Calculations on ilmenite sodium antimonate with r2SCAN shifted to the HSE06 gap yield a direct optical absorption onset E_onset at 1 μm⁻¹ of 5.10 eV, a theoretical E_onset − Eg of 0.41 eV, a direct optical absorption onset E_onset at 10 μm⁻¹ of 5.49 eV, an optical absorption coefficient for vertical transitions at a wavelength of 589 nm of 0.00 per μm and a photovoltaic efficiency limit of a 0.5 μm film from direct optical transitions of 0.0 %.
Calculations on SrCa3Sn4O12 [Pm] with r2SCAN shifted to the HSE06 gap yield a direct optical absorption onset E_onset at 1 μm⁻¹ of 4.30 eV, a theoretical E_onset − Eg of 0.32 eV, a direct optical absorption onset E_onset at 10 μm⁻¹ of 4.77 eV, an optical absorption coefficient for vertical transitions at a wavelength of 589 nm of 0.00 per μm and a photovoltaic efficiency limit of a 0.5 μm film from direct optical transitions of 0.0 %.
With r2SCAN shifted to the HSE06 gap, we obtain for rhombohedral Li3N3SrV [R-3] a direct optical absorption onset E_onset at 1 μm⁻¹ of 3.47 eV, a theoretical E_onset − Eg of 0.00 eV, a direct optical absorption onset E_onset at 10 μm⁻¹ of 3.56 eV, an optical absorption coefficient for vertical transitions at a wavelength of 589 nm of 0.00 per μm and a photovoltaic efficiency limit of a 0.5 μm film from direct optical transitions of 1.4 %.
With r2SCAN+rVV10 shifted to the HSE06 gap, we obtain for rhombohedral Mg2P2Se6 [R-3] a direct optical absorption onset E_onset at 1 μm⁻¹ of 3.43 eV, a theoretical E_onset − Eg of 0.42 eV, a direct optical absorption onset E_onset at 10 μm⁻¹ of 3.70 eV, an optical absorption coefficient for vertical transitions at a wavelength of 589 nm of 0.00 per μm and a photovoltaic efficiency limit of a 0.5 μm film from direct optical transitions of 2.0 %.
Calculations on tetragonal AlCs5H8 [I-4] with r2SCAN+rVV10 shifted to the HSE06 gap yield a direct optical absorption onset E_onset at 1 μm⁻¹ of 3.54 eV, a theoretical E_onset − Eg of 0.05 eV, a direct optical absorption onset E_onset at 10 μm⁻¹ of 3.85 eV, an optical absorption coefficient for vertical transitions at a wavelength of 589 nm of 0.00 per μm and a photovoltaic efficiency limit of a 0.5 μm film from direct optical transitions of 1.1 %.
With r2SCAN+rVV10 shifted to the HSE06 gap, we obtain for monoclinic GeO4Pd [C2/m] a direct optical absorption onset E_onset at 1 μm⁻¹ of 3.49 eV, a theoretical E_onset − Eg of 0.38 eV, a direct optical absorption onset E_onset at 10 μm⁻¹ of 3.73 eV, an optical absorption coefficient for vertical transitions at a wavelength of 589 nm of 0.00 per μm and a photovoltaic efficiency limit of a 0.5 μm film from direct optical transitions of 1.2 %.
With r2SCAN shifted to the HSE06 gap, we obtain for triclinic KLiO7S2 [P-1] a direct optical absorption onset E_onset at 1 μm⁻¹ of 8.81 eV, a theoretical E_onset − Eg of 1.05 eV, a direct optical absorption onset E_onset at 10 μm⁻¹ of 9.50 eV, an optical absorption coefficient for vertical transitions at a wavelength of 589 nm of 0.00 per μm and a photovoltaic efficiency limit of a 0.5 μm film from direct optical transitions of 0.0 %.
With r2SCAN+rVV10 shifted to the HSE06 gap, we obtain for PbNdInCl6 [P-31c] (remark: 4f levels left out) a direct optical absorption onset E_onset at 1 μm⁻¹ of 4.36 eV, a theoretical E_onset − Eg of 0.05 eV, a direct optical absorption onset E_onset at 10 μm⁻¹ of 4.46 eV, an optical absorption coefficient for vertical transitions at a wavelength of 589 nm of 0.00 per μm and a photovoltaic efficiency limit of a 0.5 μm film from direct optical transitions of 0.0 %.
With r2SCAN+U shifted to the HSE06 gap, we obtain for triclinic CrHLiO5P [P-1] a direct optical absorption onset E_onset at 1 μm⁻¹ of 5.07 eV, a theoretical E_onset − Eg of 0.28 eV, a direct optical absorption onset E_onset at 10 μm⁻¹ of 5.46 eV, an optical absorption coefficient for vertical transitions at a wavelength of 589 nm of 0.00 per μm and a photovoltaic efficiency limit of a 0.5 μm film from direct optical transitions of 0.0 %.
With r2SCAN shifted to the HSE06 gap, we obtain for trigonal CsF6NaNp [P-31c] a direct optical absorption onset E_onset at 1 μm⁻¹ of 7.81 eV, a theoretical E_onset − Eg of 3.58 eV, a direct optical absorption onset E_onset at 10 μm⁻¹ of 8.04 eV, an optical absorption coefficient for vertical transitions at a wavelength of 589 nm of 0.00 per μm and a photovoltaic efficiency limit of a 0.5 μm film from direct optical transitions of 0.0 %.
Calculations on C2H6AlCl3Se [Pbcm] with r2SCAN+rVV10 shifted to the HSE06 gap yield a direct optical absorption onset E_onset at 1 μm⁻¹ of 6.18 eV, a theoretical E_onset − Eg of 0.20 eV, a direct optical absorption onset E_onset at 10 μm⁻¹ of 6.92 eV, an optical absorption coefficient for vertical transitions at a wavelength of 589 nm of 0.00 per μm and a photovoltaic efficiency limit of a 0.5 μm film from direct optical transitions of 0.0 %.
Calculations on rhombohedral Ag3Cs2F12Li [R-3] with r2SCAN shifted to the HSE06 gap yield a direct optical absorption onset E_onset at 1 μm⁻¹ of 3.77 eV, a theoretical E_onset − Eg of 0.15 eV, a direct optical absorption onset E_onset at 10 μm⁻¹ of 4.19 eV, an optical absorption coefficient for vertical transitions at a wavelength of 589 nm of 0.00 per μm and a photovoltaic efficiency limit of a 0.5 μm film from direct optical transitions of 0.4 %.
With r2SCAN shifted to the HSE06 gap, we obtain for orthorhombic Ca5O14Te3 [Cmce] a direct optical absorption onset E_onset at 1 μm⁻¹ of 4.31 eV, a theoretical E_onset − Eg of 0.61 eV, a direct optical absorption onset E_onset at 10 μm⁻¹ of 5.46 eV, an optical absorption coefficient for vertical transitions at a wavelength of 589 nm of 0.00 per μm and a photovoltaic efficiency limit of a 0.5 μm film from direct optical transitions of 0.0 %.
With r2SCAN+rVV10 shifted to the HSE06 gap, we obtain for triclinic C18H17FO2S [P-1] a direct optical absorption onset E_onset at 1 μm⁻¹ of 4.35 eV, a theoretical E_onset − Eg of 0.04 eV, a direct optical absorption onset E_onset at 10 μm⁻¹ of 4.58 eV, an optical absorption coefficient for vertical transitions at a wavelength of 589 nm of 0.00 per μm and a photovoltaic efficiency limit of a 0.5 μm film from direct optical transitions of 0.0 %.
Calculations on orthorhombic calcium indate [Cmcm] with r2SCAN shifted to the HSE06 gap yield a direct optical absorption onset E_onset at 1 μm⁻¹ of 3.66 eV, a theoretical E_onset − Eg of 0.48 eV, a direct optical absorption onset E_onset at 10 μm⁻¹ of 4.57 eV, an optical absorption coefficient for vertical transitions at a wavelength of 589 nm of 0.00 per μm and a photovoltaic efficiency limit of a 0.5 μm film from direct optical transitions of 0.7 %.
Calculations on triclinic C7H7Ag2BrO8S [P-1] with r2SCAN+rVV10 shifted to the HSE06 gap yield a direct optical absorption onset E_onset at 1 μm⁻¹ of 3.71 eV, a theoretical E_onset − Eg of 0.17 eV, a direct optical absorption onset E_onset at 10 μm⁻¹ of 3.96 eV, an optical absorption coefficient for vertical transitions at a wavelength of 589 nm of 0.00 per μm and a photovoltaic efficiency limit of a 0.5 μm film from direct optical transitions of 0.6 %.
With r2SCAN+rVV10 shifted to the HSE06 gap, we obtain for monoclinic C6H15NO4 [C2] a direct optical absorption onset E_onset at 1 μm⁻¹ of 6.56 eV, a theoretical E_onset − Eg of 0.17 eV, a direct optical absorption onset E_onset at 10 μm⁻¹ of 7.74 eV, an optical absorption coefficient for vertical transitions at a wavelength of 589 nm of 0.00 per μm and a photovoltaic efficiency limit of a 0.5 μm film from direct optical transitions of 0.0 %.
Calculations on PbCrO4 [Pnma] with r2SCAN shifted to the HSE06 gap yield a direct optical absorption onset E_onset at 1 μm⁻¹ of 3.09 eV, a theoretical E_onset − Eg of 0.17 eV, a direct optical absorption onset E_onset at 10 μm⁻¹ of 3.37 eV, an optical absorption coefficient for vertical transitions at a wavelength of 589 nm of 0.00 per μm and a photovoltaic efficiency limit of a 0.5 μm film from direct optical transitions of 3.9 %.
Calculations on C11H15CrN2O10 [C2/c] with r2SCAN+rVV10 shifted to the HSE06 gap yield a direct optical absorption onset E_onset at 1 μm⁻¹ of 3.92 eV, a theoretical E_onset − Eg of 0.33 eV, a direct optical absorption onset E_onset at 10 μm⁻¹ of 4.57 eV, an optical absorption coefficient for vertical transitions at a wavelength of 589 nm of 0.00 per μm and a photovoltaic efficiency limit of a 0.5 μm film from direct optical transitions of 0.2 %.
With r2SCAN+rVV10 shifted to the HSE06 gap, we obtain for monoclinic AgAsBr4 [C2/c] a direct optical absorption onset E_onset at 1 μm⁻¹ of 2.87 eV, a theoretical E_onset − Eg of 0.14 eV, a direct optical absorption onset E_onset at 10 μm⁻¹ of 3.10 eV, an optical absorption coefficient for vertical transitions at a wavelength of 589 nm of 0.00 per μm and a photovoltaic efficiency limit of a 0.5 μm film from direct optical transitions of 5.8 %.
Calculations on orthorhombic In2O9Te3 [Pnma] with r2SCAN shifted to the HSE06 gap yield a direct optical absorption onset E_onset at 1 μm⁻¹ of 4.38 eV, a theoretical E_onset − Eg of 0.05 eV, a direct optical absorption onset E_onset at 10 μm⁻¹ of 4.71 eV, an optical absorption coefficient for vertical transitions at a wavelength of 589 nm of 0.00 per μm and a photovoltaic efficiency limit of a 0.5 μm film from direct optical transitions of 0.0 %.
With r2SCAN shifted to the HSE06 gap, we obtain for tetragonal H4Na2Pd [I4/mmm] a direct optical absorption onset E_onset at 1 μm⁻¹ of 3.48 eV, a theoretical E_onset − Eg of 0.01 eV, a direct optical absorption onset E_onset at 10 μm⁻¹ of 3.99 eV, an optical absorption coefficient for vertical transitions at a wavelength of 589 nm of 0.00 per μm and a photovoltaic efficiency limit of a 0.5 μm film from direct optical transitions of 1.3 %.
Calculations on triclinic C22H24N4O10 [P-1] with r2SCAN+rVV10 shifted to the HSE06 gap yield a direct optical absorption onset E_onset at 1 μm⁻¹ of 3.16 eV, a theoretical E_onset − Eg of 0.06 eV, a direct optical absorption onset E_onset at 10 μm⁻¹ of 3.51 eV, an optical absorption coefficient for vertical transitions at a wavelength of 589 nm of 0.00 per μm and a photovoltaic efficiency limit of a 0.5 μm film from direct optical transitions of 3.0 %.
With r2SCAN+U shifted to the HSE06 gap, we obtain for hexagonal Mn3O8Sn [P63mc] a direct optical absorption onset E_onset at 1 μm⁻¹ of 3.49 eV, a theoretical E_onset − Eg of 0.14 eV, a direct optical absorption onset E_onset at 10 μm⁻¹ of 3.80 eV, an optical absorption coefficient for vertical transitions at a wavelength of 589 nm of 0.00 per μm and a photovoltaic efficiency limit of a 0.5 μm film from direct optical transitions of 1.4 %.
With r2SCAN+rVV10 shifted to the HSE06 gap, we obtain for triclinic C3H4KN9O3 [P-1] a direct optical absorption onset E_onset at 1 μm⁻¹ of 3.71 eV, a theoretical E_onset − Eg of 0.07 eV, a direct optical absorption onset E_onset at 10 μm⁻¹ of 5.07 eV, an optical absorption coefficient for vertical transitions at a wavelength of 589 nm of 0.00 per μm and a photovoltaic efficiency limit of a 0.5 μm film from direct optical transitions of 0.5 %.
Calculations on rhombohedral RaS2Sr [R-3m] with r2SCAN+rVV10 shifted to the HSE06 gap yield a direct optical absorption onset E_onset at 1 μm⁻¹ of 3.52 eV, a theoretical E_onset − Eg of 0.25 eV, a direct optical absorption onset E_onset at 10 μm⁻¹ of 3.76 eV, an optical absorption coefficient for vertical transitions at a wavelength of 589 nm of 0.00 per μm and a photovoltaic efficiency limit of a 0.5 μm film from direct optical transitions of 1.1 %.
Calculations on triclinic C15H12ClN3O [P-1] with r2SCAN+rVV10 shifted to the HSE06 gap yield a direct optical absorption onset E_onset at 1 μm⁻¹ of 3.91 eV, a theoretical E_onset − Eg of 0.07 eV, a direct optical absorption onset E_onset at 10 μm⁻¹ of 4.38 eV, an optical absorption coefficient for vertical transitions at a wavelength of 589 nm of 0.00 per μm and a photovoltaic efficiency limit of a 0.5 μm film from direct optical transitions of 0.1 %.
With r2SCAN shifted to the HSE06 gap, we obtain for triclinic B2O9P2Rb2 [P-1] a direct optical absorption onset E_onset at 1 μm⁻¹ of 8.37 eV, a theoretical E_onset − Eg of 0.83 eV, a direct optical absorption onset E_onset at 10 μm⁻¹ of 9.46 eV, an optical absorption coefficient for vertical transitions at a wavelength of 589 nm of 0.00 per μm and a photovoltaic efficiency limit of a 0.5 μm film from direct optical transitions of 0.0 %.
Calculations on rhombohedral rubidium hydrosulfide [R3m] with r2SCAN+rVV10 shifted to the HSE06 gap yield a direct optical absorption onset E_onset at 1 μm⁻¹ of 4.32 eV, a theoretical E_onset − Eg of 0.02 eV, a direct optical absorption onset E_onset at 10 μm⁻¹ of 5.18 eV, an optical absorption coefficient for vertical transitions at a wavelength of 589 nm of 0.00 per μm and a photovoltaic efficiency limit of a 0.5 μm film from direct optical transitions of 0.0 %.
Calculations on monoclinic C36H42Cr [C2] with r2SCAN+rVV10 shifted to the HSE06 gap yield a direct optical absorption onset E_onset at 1 μm⁻¹ of 2.99 eV, a theoretical E_onset − Eg of 0.03 eV, a direct optical absorption onset E_onset at 10 μm⁻¹ of 2.99 eV, an optical absorption coefficient for vertical transitions at a wavelength of 589 nm of 0.00 per μm and a photovoltaic efficiency limit of a 0.5 μm film from direct optical transitions of 4.0 %.
With r2SCAN shifted to the HSE06 gap, we obtain for Sm2SiO4Te [Pbcm] (remark: 4f levels left out) a direct optical absorption onset E_onset at 1 μm⁻¹ of 3.09 eV, a theoretical E_onset − Eg of 0.29 eV, a direct optical absorption onset E_onset at 10 μm⁻¹ of 3.36 eV, an optical absorption coefficient for vertical transitions at a wavelength of 589 nm of 0.00 per μm and a photovoltaic efficiency limit of a 0.5 μm film from direct optical transitions of 3.4 %.
Calculations on Li2Zr(PO4)2 [P-3] with r2SCAN shifted to the HSE06 gap yield a direct optical absorption onset E_onset at 1 μm⁻¹ of 5.71 eV, a theoretical E_onset − Eg of 0.06 eV, a direct optical absorption onset E_onset at 10 μm⁻¹ of 5.93 eV, an optical absorption coefficient for vertical transitions at a wavelength of 589 nm of 0.00 per μm and a photovoltaic efficiency limit of a 0.5 μm film from direct optical transitions of 0.0 %.